Calculated properties

| crystal | space group | case | method | remark | isotropic ¹¹⁹Sn hyperfine coupling constant A_iso [MHz] | A_dip(¹¹⁹Sn) (A∥ = A_iso + 2A_dip) [MHz] |
|---|---|---|---|---|---|---|
| rutile SnO2 | P42/mnm | Ga on Sn's site, charge 0, spin 1/2, about C2v symmetry, nucleus: Sn with 6 O at 2.05 to 2.08 Å, 4.19 Å from the atom with the most spin, mean of 4 alike | PBEsol on HSE06 geometries | the isotropic part lacks core polarization | 24.1 | -0.35 |